Task: estimate the LAK + Boltzmann transport result for Al-terminated L12 Al3Sc(110) with a flat, clean surface ((1×1) surface cell) (remark: the same calculation in r2SCAN missed its lab check on pure metals).
Answer: diffuse scattering fraction 1 - p (0 for specular scattering) 0.146, current-direction-averaged slope of film resistivity versus inverse thickness per surface, thick-film limit 3.61 μΩ cm nm, resistivity increase due to surface scattering times film thickness, per surface, for thick films carrying current along [001] 4.31 μΩ cm nm, resistivity increase due to surface scattering times film thickness, per surface, for thick films carrying current along [1-10] 2.90 μΩ cm nm, surface diffuseness 1 − p of the unrelaxed structure (0 = fully specular) 0.154 and (ρ − ρ_bulk)·d per surface of a thick film in the fully diffuse limit 24.77 μΩ cm nm

Q: What does harmonic transition-state theory on r2SCAN+rVV10//rev-vdW-DF2 give for the reaction Ru(cymene)(chd)* → Ru(cyclo[C(C(CH3)2)CHCHC(CH3)CHCH])(chd)* + H* on Ru(0001) precovered with 5.0 H per nm² (1.59 nm² cell, chd: 1,3-cyclohexadiene, cymene: p-cymene) (remark: the same calculation in rev-vdW-DF2 missed its lab check on clean surfaces' barriers; the search may have missed a lower arrangement of the layer; any barrier to entering the layer is left out; may be too fast, as any rise to the separated fragments isn't counted)?
A: The log10(reaction probability per collision from the gas) at 300 °C, site blocking by the layer ignored is 0.0.

Task: estimate the DFT (r2SCAN) result for an O atom (bonded to 1 In, 1 Ga and 1 Zn at 1.82 to 2.08 Å) in amorphous In-Ga-Zn oxide (In:Ga:Zn = 1:1:2) (defect-free, quenched sample 1) (remark: such values missed their lab check; a learned potential made the glass).
Answer: electric quadrupole coupling constant C_Q of the O-17 nucleus 4.86 MHz and quadrupole asymmetry parameter η 0.74

Task: estimate the transition-state theory on optB88-vdW//r2SCAN+rVV10 result for the reaction [C3H9O3Si]* + HfCp(NMe2)3 → NMe2* + [C3H9O3Si]Hf(C5H5)(NMe2)2* (HfCp(NMe2)3 = (cyclopentadienyl)tris(dimethylamido)hafnium) at a full inhibitor layer of trimethoxy(phenyl)silane (bound by SiPh(OMe)3 → SiC9H13O3* + ½ H2; 1.3 per nm²) on bare W(110) (1.48 nm² cell, gas at 10 Pa) (remark: not checked against measurements; a product has no bond to the surface, and might desorb; other bonds change too; with estimated vibrations).
Answer: common logarithm of the net per-site reaction rate in s⁻¹ at 150 °C, competition from other reactions ignored -21.2, common logarithm of the net per-site reaction rate in s⁻¹ at 250 °C, competition from other reactions ignored -18.0 and common logarithm of the net per-site reaction rate in s⁻¹ at 350 °C, competition from other reactions ignored -16.2

Task: estimate the RPBE on rescaled r2SCAN geometries result for a free-standing (110) nanofilm (thickness 4 nm) of RhAl (Pm-3m) (thickness of 19 atomic planes) (remark: not checked against measurements).
Answer: energy per atom relative to the bulk crystal at 0 K 0.068 eV per atom and energy relative to bulk, normalised to the nominal surface area (T = 0 K) 1.60 J m-2

Q: What does r2SCAN-D4//ωB97X-D3(BJ) give for the gas-phase dissociative ionization e⁻ + SnCl2(OEt) → SnCl2 + OEt⁺ (rearranged) + 2 e⁻ (remark: not checked against measurements)?
A: The minimum energy thermochemically required for the reaction at 0 K is 7.77 eV.

Task: estimate the r2SCAN+rVV10 result for the etch step *TiF2 + *F → TiF3(g) (the Ti is an adatom, and takes F from the terrace) on Ti(0001) with 0.8×10¹⁴ cm⁻² F adsorbed on the terrace (1.19 nm^2 surface supercell) (remark: not checked against measurements; r2SCAN+rVV10's magnetism here may be an artefact; the open-shell product is less sure).
Answer: E_rxn to the isolated products 4.21 eV and product desorption energy 3.68 eV

Task: estimate the DFT-PBEsol result for ZrBi (Cmcm) (r²SCAN geometry, a < b < c setting).
Answer: average Fermi velocity 2.63 ×10⁵ m/s